Computed values

| Compound | Symmetry | System | Theory | Result |
|---|---|---|---|---|
| Mo7Co6 | R-3m, #166 | uniaxial ε_[1-100] = +4.5%, ε⊥ = 0 | EAM (force field) | strain energy Es 27.33 meV atom⁻¹; tension-positive uniaxial stress 13.68 GPa |
| CsLaSTe | R3m, #160 | (0001) biaxial strain, ε∥ = -3.6%, ε⊥ = 0 | N12 | strain energy Es 25.09 meV atom⁻¹; average in-plane stress (tensile positive) -3.054 GPa |